DFT results

r²SCAN run on Sc2Mn3Ir in C2/m, No. 12 finished: noncollinear (NCL) energy gain ΔE vs. the lowest collinear (CL) state = 0.0 meV per magnetic atom, noncollinear stabilization energy with the crystal structure held fixed = 0.0 meV per magnetic atom, stabilisation energy of non-coplanar magnetic order with respect to the lowest-energy planar or collinear order = 0.0 meV per magnetic atom, stabilisation energy of the lowest-energy order found (collinear or non-collinear) with respect to the candidate's own magnetic order = 0.0 meV per magnetic atom, m_net per magnetic atom (spins free to rotate) = 0.77 Bohr magnetons, magnetisation μ₀M with spins free to rotate = 0.28 T